First-principles data

the study of adsorption in HSE06 (starting from r²SCAN's structures) predicts that the (0001) facet of TaTiZrLiC₂S₂ (R3̄m) has a HSE06 ΔE_ads(H) of 0.81 eV.
DFT-HSE06 predicts that ZnLi₄TeO₆ (C2/m) has an average volume per atom of 9 Å³ per atom.
DFT-PBEsol gives Au₂Ir₂Cr₃ (I4/mmm) an average volume per atom of 14 Å³ per atom.
derived from HSE06, and from the study of doping limits (r²SCAN, against HSE06's band edges) predicts that Sn₃Al₂Ga₈Mg₃P₁₆ (P4̄2c) has an energy span from the hole-doping limit to the electron-doping limit of 0.57 eV.
HSEsol predicts that Hf₂Al₂MgY₂BaO₁₂ (I4̄2d) has an average volume per atom of 13 Å³ per atom.
DFT-r2SCAN gives LaSbSe (P4/nmm) an average volume per atom of 28 Å³ per atom.
rev-vdW-DF2 predicts that Ga₃Te₂Se (Cm) has a ρ of 5.20 g cm⁻³ and a decomposition energy (negative if stable) of 10 meV atom⁻¹.
DFT-r2SCAN gives lanthanum gadolinium oxide (Pnma) (remark: the magnetic order is undecided) a largest site-resolved magnetic moment of 6.84 Bohr magnetons, a volume magnetization μ_0M of 0.00 T and an energy of the lowest non-ferromagnetic order relative to the ferromagnetic state of -1 meV per magnetic atom.
r²SCAN+rVV10 predicts that SnZnCs₂Se₄ (P2/c) has a G of 7 GPa and a modulus of elasticity of 18 GPa.
DFT-HSE06 predicts that NaKSi₂O₅ (P1̄) has a computed smallest direct gap of 6.25 eV.
DFT-r2SCAN gives Be₂Y₂CaSi₂O₁₀ (P2₁/c) a ρ of 4.09 g cm⁻³, a decomposition energy (negative if stable) of 26 meV atom⁻¹ and an atomization energy per atom of 6.65 eV per atom.
a fit to the RPA's screening (on r²SCAN's bands) gives MgCuLiSe₂ (P3m1) a range-separation parameter of 1.24 Å⁻¹.
DFT-r2SCAN predicts that the (321̄) facet of Ta₅Na₂N₈ (P2/c) has a surface formation energy of 1.1 J m⁻².
DFT-r2SCAN gives the (10-12) surface of LiNiSn (P63/mmc) (no spin) a work function φ of 4.0 eV.
DFT-r2SCAN gives Ru₄V₃Mg (Im3̄m) a total magnetic moment per atom of 0.1 μ_B/atom.
When GeO2 (phase not stated) is measured, the density is 4.228 g/cm³ (298 K). When GeO2 (rutile, P42/mnm) is measured, the cohesive energy is 4.928 eV per atom. DFT-r2SCAN predicts that germanium(IV) oxide (C2/m) has a ρ of 5.25 g cm⁻³, a decomposition energy (negative if stable) of 75 meV atom⁻¹ and an atomization energy per atom of 4.93 eV per atom.
DFT-r2SCAN predicts that W₂VNi₂MgO₁₂ (P2/c) has a total magnetic moment per atom of 0.0 μ_B/atom.
DFT-r2SCAN gives Al₂Ni₃Mg₃ (P4/mmm) a ΔH_f of -0.4 eV per atom.
DFT-r2SCAN predicts that the (112̄) facet of rubidium tetraiodozincate (P2₁/m) has a surface formation energy of 0.1 J m⁻².
r²SCAN+rVV10 gives Cu₂BaTe₂ (Pnma) a ρ of 6.78 g cm⁻³, a decomposition energy (negative if stable) of 18 meV atom⁻¹ and an atomization energy per atom of 3.95 eV per atom.
DFT-HSE06 predicts that Ga₄Be₃Si₃B₂N₁₂ (Pc) has an average volume per atom of 9 Å³ per atom.
DFT-r2SCAN predicts that Ga₁₀Zn₃GeAs₁₄ (C2) has a ρ of 5.28 g cm⁻³, a decomposition energy (negative if stable) of 26 meV atom⁻¹, an atomization energy per atom of 3.11 eV per atom and a N(E_F) of 0.22 per eV per atom.
DFT-r2SCAN predicts that Pm₃₀CaN₃₀S (R3̄) has an average volume per atom of 17 Å³ per atom.
DFT-HSE06 gives K2MgSnO4 (Pc) a total magnetic moment per atom of 0.0 μ_B/atom.